DFT results

formula  symmetry  theory  volumetric mass density [g/cm3]  ⟨dNN⟩ [angstrom]  a [angstrom]  unit-cell edge length c [angstrom]  mean bond length between the Ni site and its 2 nearest neighbours [angstrom]
RuNi₂AlC  P4/mmm, #123  GGA-PBEsol  7.696  2.051  3.755  3.940  1.877